First-principles data

CHCHCCH(O)CH2CHCC(ads) → CHCHCCHO(ads) + CH2CHCC(ads) on Rh(100); harmonic transition-state theory on RPBE//rev-vdW-DF2; log10 of the forward rate constant in s⁻¹ (200 °C): 8.5; log10 of the forward rate constant in s⁻¹ (300 °C): 9.5; log10 of the forward rate constant in s⁻¹ (400 °C): 10.3; log10 of the backward rate constant in s⁻¹ (300 °C, per site at unit coverages): 0.5
reaction Ir(MeCp)(cod)* → Ir(MeCp)* + cod* on Ir(211) precovered with 5.5 H per nm², 1.82 nm² cell, cod: 1,5-cyclooctadiene; harmonic transition-state theory on optB88-vdW//rev-vdW-DF2 (remark: the same calculation in rev-vdW-DF2 missed its lab check on clean surfaces' barriers; an adsorbate's ring lies on the surface, and has nearly left its metal; the barrier may be far too high, as the path may not begin at the reactant's lowest pose; a lower path may have been missed; may be too fast, as any rise to the separated fragments isn't counted); log10 of the forward rate constant in s⁻¹ (200 °C): 3.3; log10 of the forward rate constant in s⁻¹ (300 °C): 5.0; log10 of the forward rate constant in s⁻¹ (400 °C): 6.1
reaction Al(CH3CH(CH2)CH3)(Me-amd)* → Al(CH3CH(CH2)CH3)* + Me-amd* on Al-terminated Ni2Al3(10-11), Me-amd: N,N'-dimethylacetamidinate; harmonic transition-state theory on RPBE//rev-vdW-DF2 (remark: DFT didn't follow the whole path); log10 of the forward rate constant in s⁻¹ (200 °C): 8.6; log10 of the forward rate constant in s⁻¹ (300 °C): 9.6; log10 of the forward rate constant in s⁻¹ (400 °C): 10.3; log10 of the backward rate constant in s⁻¹ (300 °C, per site at unit coverages): 3.4
adsorbed AlI2 → adsorbed AlI + adsorbed I on η2-CuAl(001) with Al/Cu termination, lattice axes labelled so that b < c < a; harmonic transition-state theory on rev-vdW-DF2 (remark: this method missed its lab check on barriers); log10 of the forward rate constant in s⁻¹ (200 °C): 11.1; log10 of the forward rate constant in s⁻¹ (300 °C): 11.3; log10 of the forward rate constant in s⁻¹ (400 °C): 11.5; log10 of the backward rate constant in s⁻¹ (300 °C, per site at unit coverages): 10.0
the reaction TiCpCl3* → Ti(cyclo[CCHCHCHCH])Cl3* + H* on Si/Ti-terminated C54-TiSi2(131) (axes a < b < c); harmonic transition-state theory on optB88-vdW//rev-vdW-DF2 (remark: the same calculation in rev-vdW-DF2 missed its lab check on barriers; the barrier may be too low, as DFT didn't follow the whole path; a much lower path may exist; it probably has a faster way to split); log10 of the forward rate constant in s⁻¹ (200 °C): -4.2; log10 of the forward rate constant in s⁻¹ (300 °C): -1.3; log10 of the forward rate constant in s⁻¹ (400 °C): 0.7; log10 of the reaction probability per collision from the gas (300 °C): 0.0
the reaction RuCp2* + O* → Ru(cyclo[CCHCHCHCH])(Cp)* + OH* on Ru(0001) precovered with 10.1 O per nm², 1.59 nm² cell; harmonic transition-state theory on r2SCAN+rVV10//rev-vdW-DF2 (remark: the same calculation in rev-vdW-DF2 missed its lab check on clean surfaces' barriers; the barrier may be too high, as the path starts above the reactants' lowest state; may be too fast, as any rise to the separated fragments isn't counted); log10 of the forward rate constant in s⁻¹ (200 °C, per site at unit coverages): -2.1; log10 of the forward rate constant in s⁻¹ (300 °C, per site at unit coverages): 0.4; log10 of the forward rate constant in s⁻¹ (400 °C, per site at unit coverages): 2.2
SiHN(CH2CH(CH3)(O))(CH3)2* → SiN(CH2CH(CH3)(O))(CH3)2* + H* on the Ni(111) surface; harmonic transition-state theory on rev-vdW-DF2 (remark: this method missed its lab check on barriers); log10 of the forward rate constant in s⁻¹ (200 °C): 10.4; log10 of the forward rate constant in s⁻¹ (300 °C): 10.9; log10 of the forward rate constant in s⁻¹ (400 °C): 11.3; log10 of the backward rate constant in s⁻¹ (300 °C, per site at unit coverages): 8.7
NbSi2(10-12) surface reaction SiH3Cl* → SiH2Cl* + H* (Si-terminated slab, 13.7 at./nm² of preadsorbed Si), cell cross-section 1.53 nm^2; harmonic transition-state theory on RPBE//rev-vdW-DF2 (remark: the layer has a lower arrangement that the search missed; the reactant is unbound in this method, so this means little); log10 of the forward rate constant in s⁻¹ (200 °C): 5.4; log10 of the forward rate constant in s⁻¹ (300 °C): 6.4; log10 of the forward rate constant in s⁻¹ (400 °C): 7.1